Calculated properties

[TASK] hexagonal KBaScMoO6 [P6_3mc]: theoretical E_g,dir^TASK − E_g,fund^TASK = 0.00 eV
[r2SCAN] rhombohedral BaNiAl4Si2 [R-3m]: magnetization M = 0.00 Bohr magnetons per atom
[r2SCAN] tetragonal ZrGeTe [P4/nmm]: shear modulus = 34 GPa, Young's modulus (Y) = 80 GPa
[r2SCAN] CoPd3 [Pm-3m]: calculated density = 11.03 g/cm^3, cohesion energy = 4.25 eV/atom
[PBEsol] trigonal ScMg2 [P-3m1], compare: mixture: V_PBEsol = 23.08 Å³/atom, PBEsol formation enthalpy ΔH_f at 0 K = 0.000 eV/atom, maximum local magnetic moment (PBEsol) = 0.21 μ_B
[r2SCAN] Ni4Ge3Si [P21/m]: calculated density = 7.71 g/cm^3, decomposition energy ΔE_d (compound minus competing phases) = 21 meV atom⁻¹, cohesion energy = 4.67 eV/atom, DOS at E_F = 0.27 per eV per atom
[r²SCAN+U] triclinic Fe9O10 [P-1]: magnetization M = 0.00 Bohr magnetons per atom
[r²SCAN+rVV10] cubic Bi3Al5O12 [Ia-3d]: mean atomic volume = 11.5 Å³/atom
[r2SCAN] GaZr4N4 [R3m]: mean atomic volume = 13.3 Å³/atom
[HSE06] orthorhombic In2SiO4F2 [Pnma]: theoretical band-gap energy = 4.46 eV
[r2SCAN] hexagonal La17ScZn18Si18 [P-62m]: mean atomic volume = 22.3 Å³/atom
[r²SCAN+rVV10] Y3Ge4 [Cmcm]: mean atomic volume = 21.9 Å³/atom
[r2SCAN] triclinic TiNbO3(PO4) [P1]: calculated density = 4.11 g/cm^3, cohesion energy = 6.28 eV/atom
[HSE06] monoclinic TaS2I2 [C2/m]: theoretical band-gap energy = 2.31 eV
[r2SCAN] triclinic Bi7Ta3O18 [P1]: calculated density = 9.28 g/cm^3, decomposition energy ΔE_d (compound minus competing phases) = 3 meV atom⁻¹, cohesion energy = 5.27 eV/atom; vs experiment: Bi7Ta3O18 (phase not stated): density = 9.395 g/cm³ (from XRD lattice parameters)
[r2SCAN] rhombohedral Nb3WOs [R-3m]: ΔH_f = -0.21 eV/atom
[r2SCAN] AlV4SiO8 [F-43m]: K_0 = 211 GPa
[r2SCAN] trigonal Hf3GeSe7 [P-3]: shear modulus = 25 GPa, Young's modulus (Y) = 59 GPa
[r2SCAN] orthorhombic NiBeP [Pnma]: ΔH_f = -0.16 eV/atom
[r2SCAN] tetragonal TiHg [P4/nmm]: ΔH_f = -0.04 eV/atom
[r²SCAN+rVV10] monoclinic Sn2Ta2O7 [C2/c]: theoretical band-gap energy = 1.81 eV
[r²SCAN+rVV10, from the elastic constants] B3AsO6 [P212121]: polycrystalline P-wave velocity V_P = 3.83 km/s, S-wave velocity V_S of the polycrystalline aggregate = 2.50 km/s, θ_D from the elastic constants C_ij = 333 K
[RPA, on RPBE's structures] (001)-oriented monoclinic Ru2PdPt surface [P2/m], sites: 2: RPA adsorption energy of H = -0.23 eV, adsorption energy of CO in the random phase approximation = -1.00 eV, adsorption energy difference (H minus CO) in the random phase approximation = 0.77 eV
[r²SCAN+rVV10] orthorhombic HfSnO4 [P2_12_12]: ΔH_f = -2.87 eV/atom